Simulation summary

compound  space group  case  method  remark  result
GaAl2BN4  Pmm2  at 2 GPa  rev-vdW-DF2  -  hole mass (harmonic mean over directions) 1.504 m_e
YAlPAs  R3m  -  DFT (PBE)  -  hole mass (harmonic mean over directions) 0.398 m_e
lithium niobate-type zinc metagermanate  -  -  PBE+D3  -  hole mass (harmonic mean over directions) 2.704 m_e
yttrium orthoaluminate  #140  -  LDA (VWN)  doubtful  hole mass (harmonic mean over directions) 0.975 m_e
AlIn3Cu4O8  #10  -  DFT (LDA)  doubtful  hole mass (harmonic mean over directions) 1.496 m_e
InGaAlN3  Imm2  -  RPBE  -  hole mass (harmonic mean over directions) 0.555 m_e
PdP2  C2/c  +1.5% biaxial strain in the (001) plane  DFT (LDA)  doubtful: the gap is so narrow that the bands may be inverted  hole mass (harmonic mean over directions) 0.713 m_e
AlB5N6  #189  -  r²SCAN+D3(BJ)  -  hole mass (harmonic mean over directions) 0.964 m_e
Ga4In4P5As3  #8  -  MS2  -  hole mass (harmonic mean over directions) 0.131 m_e
Ru4GeSi3  #146  -  DFT (r2SCAN)  doubtful: the gap is so narrow that the bands may be inverted  hole mass (harmonic mean over directions) 1.307 m_e
Mo3WO12  #6  -  DFT (PBE)  -  hole mass (harmonic mean over directions) 1.767 m_e
LiBPbO4  #82  -  DFT (r2SCAN)  -  hole mass (harmonic mean over directions) 2.555 m_e
Nb2Pb2O7  #227  -1.6% (001) biaxial strain  DFT (PBE)  doubtful  hole mass (harmonic mean over directions) 1.677 m_e
Al2SbAs  #46  -  DFT (LDA)  -  hole mass (harmonic mean over directions) 0.187 m_e
SnSi2O6  #5  -  GLLB-SC  doubtful  hole mass (harmonic mean over directions) 3.707 m_e
Mo4STe7  #6  -  rev-vdW-DF2  -  hole mass (harmonic mean over directions) 3.118 m_e
ZnMgO2  #8  +2% (100) biaxial strain  DFT (PBEsol)  -  hole mass (harmonic mean over directions) 0.944 m_e; energy relative to the unstrained cell 5.249 meV/atom; mean in-plane stress, positive in tension 3.406 GPa
orthorhombic lanthanum dititanate  #36  +3% equibiaxial strain in (001), other strain components zero  DFT (r2SCAN)  doubtful  hole mass (harmonic mean over directions) 3.716 m_e
γ-silicon nitride  -  under an applied pressure of 4 GPa  revPBE  doubtful  hole mass (harmonic mean over directions) 0.746 m_e
TiZr3O6Se2  #6  under an applied pressure of 6 GPa  SCAN  -  hole mass (harmonic mean over directions) 0.592 m_e
Pb2Cs2Br3I3  #47  under an applied pressure of 2 GPa  DFT (r2SCAN)  -  hole mass (harmonic mean over directions) 0.116 m_e
Cd4SSe3  #8  ε_[010] = +3%, uniaxial  RPBE  -  hole mass (harmonic mean over directions) 0.259 m_e; energy relative to the unstrained cell 3.318 meV/atom; uniaxial stress, positive in tension 1.190 GPa
defect chalcopyrite zinc thiogallate  -  -1% (001) biaxial strain  AM05  -  hole mass (harmonic mean over directions) 0.450 m_e; energy relative to the unstrained cell 0.957 meV/atom; mean in-plane stress, positive in tension -0.702 GPa
Ca4GeN4  P21/c  +3% biaxial strain in the (010) plane  r²SCAN+D3(BJ)-ATM  doubtful  hole mass (harmonic mean over directions) 1.086 m_e
MoW3Se5Te3  #156  -  DFT (LDA)  doubtful  hole mass (harmonic mean over directions) 1.104 m_e
Zn3MgO4  #25  -  LDA (VWN)  doubtful  hole mass (harmonic mean over directions) 0.575 m_e
HfSi2N4  #160  same cell size and shape as GeSi2N4  DFT (PBEsol)  -  hole mass (harmonic mean over directions) 0.931 m_e
orthorhombic MgSiN2  Pna21  +1% biaxial strain in the (010) plane  DFT (PBEsol)  -  hole mass (harmonic mean over directions) 1.422 m_e; energy relative to the unstrained cell 1.844 meV/atom; mean in-plane stress, positive in tension 2.795 GPa
Zn3MgS2Se2  #156  under an applied pressure of 2 GPa  DFT (PBEsol)  -  hole mass (harmonic mean over directions) 0.339 m_e
GaInY2O6  #187  same cell size and shape as Sc2InGaO6  DFT (PBE)  -  hole mass (harmonic mean over directions) 1.237 m_e
thenardite (sodium sulphate)  #70  +3% (001) biaxial strain  DFT (PBEsol)  doubtful  hole mass (harmonic mean over directions) 7.002 m_e
ScB7N8  #35  -  DFT (LDA)  -  hole mass (harmonic mean over directions) 2.012 m_e